Calculated properties

MS-B86bl run on Ni₃La₂MgSb₄ (space group P4̄m2, No. 115), neutral La vacancy, 30-atom simulation cell finished: density of states within about 0.4 eV of the Fermi energy = 0.419 states/eV per atom
PBEsol run on Mn₂NbTa₃, (110)-oriented slab, t_film ≈ 9 Å, surface ∥ parent {110}_cubic, outermost Mn → Re finished: work function φ = 4.7 eV
vdW-DF2 run on Ta5S8, W substituting for Ta (site 1 of 3) in a sheet, 1 in 10 (remark: doubtful: it includes the strain energy of another functional's geometry) finished: energy of substitution = 1.4 eV
PET-OMAD-S (machine-learned potential) run on YCuS2 (space group Pnma), (100) surface, 19.9 Å film finished: γ_surf = 0.5 J/m2
HSEsol run on Co2Pd2Ni (space group I4mm), (110) surface, 5.5 Å film finished: calculated energy gap = 0.0 eV
PET-OMat-S (machine-learned potential) run on Mn₄ZrCaSi₄ (space group P4/mmm, No. 123), substitutional Sc impurity at the Zr site, 1 of 4 replaced finished: energy of substitution = 0.1 eV
r2SCAN run on MnCrIn₂O₆ (space group P1, No. 1) finished: largest on-site spin moment = 3.501 μ_B
r2SCAN+rVV10 run on D03-ordered AlFe₃, substitutional Co impurity at the Fe site (next to 8 Fe), 1 of 24 replaced finished: density of states within about 0.4 eV of the Fermi energy = 0.753 states/eV per atom, degree of spin polarisation around EF = -54.47 %, total magnetic moment per cell = 58.89 μ_B, largest on-site spin moment = 2.703 μ_B
PBEsol run on AlIn₂PSb₂ (space group P3m1, No. 156), neutral In vacancy (site 2 of 4), relative to the pure elements, supercell of 48 atoms finished: formation energy = 2.0 eV
r2SCAN+D3(BJ)-ATM run on TiZr₃O₈(010) surface (space group Cmmm, No. 65), 10.2 Å thick finished: γ_surf = 1.3 J/m2
HSE06 run on Cu₉NiPt₂ (space group P3̄m1, No. 164) finished: density of states within about 0.4 eV of the Fermi energy = 0.289 states/eV per atom
HSE06 run on orthorhombic Cu₂GeSe₃ (space group Imm2, No. 44), substitutional Mn impurity at the Cu site, 1 of 10 replaced finished: total magnetic moment per cell = 4.623 μ_B, largest on-site spin moment = 4.440 μ_B
r2SCAN+D3(BJ) run on SrH₄O₂Cl₂ (space group C2/c, No. 15), substitutional S impurity at the Cl site, 1 of 8 replaced finished: energy of substitution = 3.3 eV
r2SCAN run on tetragonal scheelite VBiO₄, substitutional Co impurity at the Bi site, 1 of 4 replaced finished: total magnetic moment per cell = 4 μ_B, largest on-site spin moment = 2.906 μ_B
optB88-vdW run on Sn₆Au₂Mn(001) surface (space group Immm, No. 71), 21.4 Å thick finished: density of states within about 0.2 eV of the Fermi energy = 0.496 states/eV per atom, degree of spin polarisation around EF = -23.23 %, largest on-site spin moment = 2.894 μ_B
r2SCAN run on HgCd₆Se₇ (space group R3m, No. 160), neutral Se vacancy (site 4 of 7), 42-atom simulation cell finished: mean outward displacement of first-shell atoms from the defect site = -0.330 Å, largest host-atom relaxation distance = 0.722 Å
mBEEF run on GeS₂ (space group P4₂/nmc, No. 137), substitutional Ru impurity at the Ge site, 1 of 8 replaced (remark: doubtful: it includes the strain energy of another functional's geometry) finished: energy of substitution = 1.9 eV
HSE06 run on CdMgSSe (space group Pm, No. 6), neutral Cd vacancy (next to 1 S and 3 Se), 32-atom simulation cell finished: mean outward displacement of first-shell atoms from the defect site = -0.370 Å, largest host-atom relaxation distance = 0.895 Å
HSE06 run on Bi2O2S (space group Pnnm), (001) surface, 9.5 Å film finished: calculated minimum direct band gap = 1.352 eV
SevenNet-0 (machine-learned potential) run on Ca4MnCoTa2O12 (space group P-1) finished: mean atomic volume = 12 A^3/atom
PBEsol run on InAu₂AgSb₂ (space group P4̄m2, No. 115), substitutional Pb impurity at the Ag site, 1 of 4 replaced finished: density of states within about 0.4 eV of the Fermi energy = 0.375 states/eV per atom
PBEsol run on TlK₂PO₄(100) surface (space group Imm2, No. 44), 11.3 Å thick finished: calculated energy gap = 3.4 eV
TM run on PtCs₄O₄, (010)-oriented slab, slab thickness of about 13 Å, indexed in the ordered cell, O atoms nearest the surface replaced with Se finished: work function φ = 3.8 eV
r2SCAN run on Sn₂VNbS₆Se₂ (space group Cm, No. 8) finished: formation energy = -0.7 eV per atom
MACE-MPA-0 (machine-learned potential) run on NbSe2 (space group P63/mmc), As substituting for Nb (site 1 of 2), 1 in 12 (remark: doubtful: it includes the strain energy of another functional's geometry) finished: energy of substitution = 3.1 eV
r2SCAN run on LiNd2O3H (space group Immm), (010) surface, 3.6 Å film finished: magnetic moment per atom = 0.9 μ_B/atom
rVV10 run on Zr₇Hf₂ (space group P6̄2m, No. 189), substitutional Nb impurity at the Hf site, 1 of 6 replaced finished: density of states within about 0.4 eV of the Fermi energy = 1.205 states/eV per atom
r2SCAN run on Nb4InC2Bi (space group P-6m2), (11-20) surface, 4.9 Å film finished: density of states within about 0.2 eV of the Fermi energy = 0.589 states/eV per atom
SevenNet-0 (machine-learned potential) run on TiNa₄O₄ (space group P1̄, No. 2), neutral O vacancy (site 3 of 4), relative to the pure elements, supercell of 36 atoms finished: formation energy = 5.7 eV
r2SCAN run on Cd₃MgTe₄ (space group Pmm2, No. 25), substitutional Ga impurity at the Cd site (site 1 of 2), 1 of 12 replaced (remark: doubtful: the moment doesn't fit the electron count, so bands are partly filled on this k-mesh) finished: total magnetic moment per cell = 0.750 μ_B, largest on-site spin moment = 0.184 μ_B
HSE06 run on MgCd6HgTe8 (space group P1), neutral Te vacancy (site 1 of 8), 32-atom cell finished: calculated largest eigenvalue gap in the neighborhood of the Fermi level = 1.478 eV, calculated HOMO-LUMO gap = 1.478 eV
N12 run on CdGeBr4 (space group C2/m), sheet, 1 layer finished: EA = 3.6 eV